crystal, case, functional, remark, result
adsorbate-free Ru(0001), "N atom (bonded to 2 N, and to Ru of the surface) of intact adsorbed benzotriazole, adsorbate coverage of 0.99 per nm²", r2SCAN on r2SCAN+rVV10 geometries, -, "initial-state Bader charge of N (no core hole) -0.23 e; Bader atomic charge q(N) in the core-hole final state, hole charge counted -0.44 e; core-hole-induced increase in the adsorbate's Bader electron count (overestimates CT) 0.90"
amorphous In-Ga-Zn oxide (In:Ga:Zn = 1:2:1), "Zn atom (bonded to 5 O; 3.24 Å from the defect) at interstitial H (charge -1; as H on metal; nearest metals Zn at 1.8 Å, In at 1.9 Å, Zn at 2.8 Å, Ga at 3.0 Å and Zn at 3.2 Å)", r²SCAN, such values missed their lab check; a learned potential made the glass; usually not the lowest form at this charge; includes a lasting rearrangement of the glass, C_Q(⁶⁷Zn) 18.8 MHz; asymmetry ηQ of the quadrupole coupling tensor 0.83
(0001) surface of β-Si3N4 bearing 6.0 NH2 and 6.0 NH per square nanometer, "band of the C-H stretch of CH3 bonded to N (the highest in wavenumber of 4 such; one mode per cell) at the reacting site after the step N-H* + Hf(NEtMe)4 → N-Hf(NEtMe)3* + HNEtMe, A_cell = 1.5 nm²", GGA-PBEsol, such values missed their lab check in r2SCAN+rVV10; the product may have lower forms, harmonic normal-mode frequency 3037 cm^-1
gas-phase dissociation GaMe3(SMe2)⁻ (in loosely held pieces) → GaMe2(SMe2) + CH3⁻, -, ωB97M-V//ωB97X-D3(BJ), not checked against measurements, dissociation energy at 0 K 3.34 eV
mono-H-terminated Si(100)-(2×1) (one H bonded to each dimer atom), "etch step F2(g) → F (on a further Si and a further Si) + F (on its neighbour Si), with the surface's Si-Si parted (the first reaction of F2 near the Si-Si back bond of (*Ge)(*Si)(*SiH)SiH; Ge in place of one of the site's Si neighbours), A = 1.18 nm² per surface cell", ωB97M-V//r2SCAN+rVV10, not checked against measurements, ΔE_rxn (separated reactants → product) -5.72 eV
pair of neutral Na and W atoms in vacuum, "lowest electronic state found, classical scattering, repulsive part of the potential, vs. center-of-mass energy", scalar-relativistic ωB97M-V, not checked against measurements, diffusion cross section at 100 eV 3.64 Å²; diffusion cross section at 300 eV 2.11 Å²; diffusion cross section at 1000 eV 1.09 Å²; diffusion cross section at 3000 eV 0.547 Å²
amorphous InGaZnO4 (cooled at 270 K/ps), "H atom (neighbours Zn at 1.63 Å (which has 3 O), Zn at 1.70 Å (4 O); nearest O at 2.74 and 2.79 Å) at an O vacancy holding two H (charge +2; as one H on metal and a hydroxyl; the missing O was bonded to 2 In and 2 Zn; nearest metals Zn at 1.7 Å, Zn at 1.9 Å, In at 2.9 Å, In at 3.4 Å and Ga at 3.5 Å)", r²SCAN, "such values missed their lab check, which had only other elements; a learned potential made the glass; includes a lasting rearrangement of the glass", electric quadrupole coupling constant C_Q of the ²H nucleus 0.063 MHz; asymmetry ηQ of the quadrupole coupling tensor 0.46
cubic Y2O3, Ag_i, r²SCAN, -, "shortest Ag–O separation, defect charge +3 2.23 angstrom; shortest Ag–O separation, defect charge +1 2.37 angstrom"